When O-deficient, Gd-doped monoclinic HfO2 (P21/c), 6.25% of cation sites holding Gd and 1.56% of O sites empty for charge neutrality (epitaxially strained to the (001) plane of the polar phase at +1% biaxial strain, in its own lowest-energy orientation, single Hf30Gd2O63 SQS) is calculated with r2SCAN+rVV10, the Z*(Gd), mean is 3.93 e, the Z*(Hf), mean is 5.10 e and the Z*(O), mean is -2.55 e.
We ran r2SCAN+rVV10 on t-phase ZrO2 (P42/nmc) with 12.5% Gd (cation-site basis) and 3.12% compensating O vacancies (O-site basis) (epitaxially strained to the (001) plane of the polar phase at -2% biaxial strain, in its own lowest-energy orientation, single Zr28Gd4O62 SQS) and found that its Z*(Gd), mean is 4.07 e, its Z*(Zr), mean is 5.40 e and its Z*(O), mean is -2.70 e.
We ran r2SCAN+rVV10 on tetragonal (P42/nmc) HfO2 with Gd on 12.5% of the cation sites and compensating vacancies on 3.12% of the O sites (stress-free, one quasi-random Hf28Gd4O62 cell) (remark: the tetragonal cell is distorted, and is tetragonal only on average; the cell is held, and may deform if free) and found that its Z*(Gd), mean is 4.02 e, its Z*(Hf), mean is 5.20 e and its Z*(O), mean is -2.61 e.
When t-phase ZrO2 (P42/nmc) with 6.25% Gd (cation-site basis) and 1.56% compensating O vacancies (O-site basis) (epitaxially strained to the (001) plane of the polar phase at -1% biaxial strain, in its own lowest-energy orientation, single Zr30Gd2O63 SQS) is calculated with r2SCAN+rVV10, the Z*(Gd), mean is 4.07 e, the Z*(Zr), mean is 5.42 e and the Z*(O), mean is -2.71 e.
When Gd-Nb co-doped m-HfO2 (P21/c), 12.5 cat% Gd and 12.5 cat% Nb (unstressed, disorder represented by a single Hf24Gd4Nb4O64 quasirandom cell) is calculated with r2SCAN+rVV10, the Z*(Gd), mean is 3.98 e, the Z*(Hf), mean is 5.21 e, the Z*(Nb), mean is 6.20 e and the Z*(O), mean is -2.59 e.